Compound & Space group & experimental value & Method & Result \\
\hline
gamma-CuI & - & - & r2SCAN+D4 & net magnetic moment μ 0.00 Bohr magnetons per atom \\
SrPd2Bi2 & I4/mmm & - & DFT (r2SCAN) & mass density 9.10 g/cc; crystal binding energy relative to isolated atoms 3.50 eV per atom; DOS at the Fermi level 0.362 per eV per atom \\
Ge2Sb2Te4Se & P3m1 & - & r2SCAN+D4 & theoretical difference between the minimum direct gap and the fundamental band gap of the freestanding monolayer 0.07 eV; monolayer ionization potential 5.05 eV; work function difference ΔΦ between the two faces of a free-standing layer 0.52 eV; theoretical band gap increase from bulk to freestanding monolayer 0.28 eV; total magnetic moment per area of an isolated single layer 0 μB per nm² \\
Ra2NdBiO6 & R-3m & - & DFT (r2SCAN) & mass loss as O2 in the first decomposition step 1.8 % \\
Ba2Eu2Cu2Ti2O11 & P4/mmm & - & DFT (r2SCAN) & heat of formation -2.77 eV per atom \\
CaMn2Bi2 & P21/m & - & DFT (r2SCAN) & net magnetic moment μ 0.00 Bohr magnetons per atom \\
TlAsTeO6 & P312 & - & hybrid DFT (HSE06) & theoretical band gap 3.23 eV \\
Ni5Sb & C2/m & - & DFT-PBEsol & net magnetic moment μ 0.00 Bohr magnetons per atom \\
LiLuW2O8 & P2/c & - & r2SCANh & net magnetic moment μ 0.00 Bohr magnetons per atom \\
VAs & P63/mmc & - & DFT-PBEsol & heat of formation -0.53 eV per atom \\
Mg(BF4)I & P3 & - & hybrid DFT (HSE06) & theoretical band gap 5.06 eV \\
Hg3Au2S4 & Pban & - & DFT (r2SCAN) & V/N 25.3 Å3/atom \\
GdHBr & R-3m & - & r2SCAN+rVV10 & V/N 20.8 Å3/atom \\
Hf2Al3Ge3 & P-4m2 & - & DFT (r2SCAN) & V/N 17.0 Å3/atom \\
CsTlHfO3 & P21/m & - & hybrid DFT (HSE06) & V/N 24.0 Å3/atom \\
TlPF6 & Fm-3m & - & hybrid DFT (HSE06) & theoretical band gap 7.40 eV \\
CaBiF7 & Cmcm & - & hybrid DFT (HSE06) & theoretical band gap 4.22 eV \\
BaBe2Si2O7 & C2 & - & DFT (r2SCAN) & heat of formation -3.15 eV per atom \\
Li5Ca3MnN6 & Pnma & - & DFT (r2SCAN) & V/N 11.5 Å3/atom \\
Re5Si3 & I4/mcm & formation enthalpy -157.3 kJ/mol, or -0.2038 eV/atom (tetragonal, 298 K, uncertainty 62.8 kJ/mol) & DFT (r2SCAN) & heat of formation -0.11 eV per atom \\
ZrMnAl & Imma & - & DFT (r2SCAN) & heat of formation -0.42 eV per atom \\
trigonal GeSb4Te7 & - & GeSb4Te7 (amorphous): optical gap 0.5 eV (film, optical transmission) & hybrid DFT (HSE06) & theoretical band gap 0.42 eV \\
NaInSi2O6 clinopyroxene & - & density 4.13 g/cm³ (pyroxene, calculated from X-ray cell) & DFT (r2SCAN) & mass density 4.13 g/cc; formation energy with respect to competing phases -30 meV/atom; crystal binding energy relative to isolated atoms 5.62 eV per atom \\
Mg3In2O6 & C2/m & - & DFT (r2SCAN) & V/N 11.3 Å3/atom \\